{"compound": "tetragonal AlHfTaN₄", "space_group": "P4₁22", "method": "r2SCAN", "total magnetic moment per atom [μ_B/atom]": 0.00}
{"compound": "tetragonal Cs₂BaF₄", "space_group": "I4/mmm", "method": "HSE06", "theoretical Eg (direct) [eV]": 7.02}
{"compound": "brucite-type Cd(OH)₂", "method": "r²SCAN+D4", "D_calc [g cm⁻³]": 4.97, "ΔE vs. competing phases [meV/atom]": -24, "experiment": "density 4.79 g/cm³ (hexagonal)"}
{"compound": "UPt5Cd2", "space_group": "P4/mmm", "method": "r2SCAN", "theoretical band gap [eV]": 0.00}
{"compound": "cubic Mg₆HfO₈", "space_group": "Fm3̄m", "method": "r2SCAN", "shear elastic modulus [GPa]": 100, "Young's modulus of elasticity [GPa]": 241}
{"compound": "cubic Al₃₂SbN₃₁", "space_group": "P4̄3m", "method": "r2SCAN", "E_f [eV atom⁻¹]": -1.46}
{"compound": "monoclinic Au₂AsP₂", "space_group": "C2/m", "system": "(041) facet", "method": "r2SCAN", "γ_surf [J/m²]": 0.81}
{"compound": "monoclinic Ba₁₁As₄Se₅", "space_group": "Cc", "method": "r2SCAN", "theoretical band gap [eV]": 1.63}
{"compound": "triclinic NaZn₇Ge₈As₁₅Se", "space_group": "P1", "method": "r2SCAN", "total magnetic moment per atom [μ_B/atom]": 0.00}
{"compound": "cubic Ba₁₆OTe₁₅", "space_group": "Im3̄m", "method": "r²SCAN+rVV10", "total magnetic moment per atom [μ_B/atom]": 0.00}
{"compound": "monoclinic TiGa₂Al₂", "space_group": "C2/m", "system": "non-spin-polarized", "method": "r2SCAN", "D_calc [g cm⁻³]": 5.06, "atomization energy per atom [eV atom⁻¹]": 3.82, "N(EF) [per eV per atom]": 0.414}
{"compound": "tetragonal Th₄Co₅AlSi₁₄", "space_group": "I4", "method": "r2SCAN", "B0 [GPa]": 131}